{"formula": "BaSi2O2N2", "sg": "P21/c", "xc": "r²SCAN+U, at the ground state's structure", "estimated energy of the trivalent cerium 5d state below the bottom of the conduction band [eV]": 1.14}
{"formula": "Gd3O(CO3)3(OH)", "sg": "C2", "xc": "PBEsol, at the ground state's structure", "estimated energy of the trivalent cerium 5d state below the bottom of the conduction band [eV]": 0.83}